Calculated properties

Formula  System  Functional  Remark  log10 uptake-rate ratio, Mo(110) over SiOCH, at 250 °C (lower bound)  log10 uptake-rate ratio, Mo(110) over SiOCH, at 400 °C (lower bound)  log10 uptake-rate ratio, Mo(110) over SiOCH, at 550 °C (lower bound)  Upper bound of log_10(r_Mo(110)/r_SiOCH), r = uptake rate, at 250 °C  Upper bound of log_10(r_Mo(110)/r_SiOCH), r = uptake rate, at 400 °C  Upper bound of log_10(r_Mo(110)/r_SiOCH), r = uptake rate, at 550 °C
clean Mo(110) vs. methylated amorphous SiO2 as a proxy for SiOCH, with Si-CH3 and OH densities of 2.8 and 1.4 nm⁻²  initial uptake of MoCl5 after the inhibitor butanal (100 Pa; a full layer wherever it stays), precursor partial pressure 10 Pa  transition-state theory on optB88-vdW//r2SCAN+rVV10 (no better than guessing on published processes)  r2SCAN+rVV10 missed its lab check on sticking probabilities; first steps on ideal surfaces, not a film's selectivity; one patch of a glass that a learned potential made; the limits are for a further step that takes 1 s or no time; the slab may have a lower form; this approach missed its lab check on selectivity; uptake on Mo(110) is rough  -0.7  -3.5  -5.3  2.3  0.9  0.8